Simulation summary

V_O near the interface of orthorhombic Hf₀.₅Zr₀.₅O₂ with its (100) face on amorphous SiO₂, layer: amorphous SiO₂, distance from interface 1: 4.4 Å, bonded atoms: 2 Si
functional: DFT (r2SCAN)
remark: one site in one model; not converged with the cell's size; the same calculation in HSE06 missed its lab check
CTL (+2/0) relative to the o-Hf₀.₅Zr₀.₅O₂ VBM: 3.41 eV